DFT results

ZnMgTe2 in #156 | AM05 | volume: 30.9 Å³ per atom